Simulation summary

Task: estimate the optB86b-vdW result for SrLaAg2Ge2 (space group P-3m1, #164).
Answer: E_f -0.57 eV/atom

Task: estimate the AM05 result for NbVN2 (space group Pmm2, #25) (3 + 3 superlattice).
Answer: average DOS within approximately ±0.4 eV of the Fermi level 0.190 states/eV per atom

Q: What does HSE06 hybrid DFT give for LaGaOTe2 (space group Pca21, #29)?
A: The calculated VBM–CBM gap is 1.33 eV.

Task: estimate the HSE06 hybrid DFT result for MgCd2HgSe4 (space group I-42m, #121).
Answer: lowest optical phonon frequency at Γ (imaginary shown as negative) 38.24 cm-1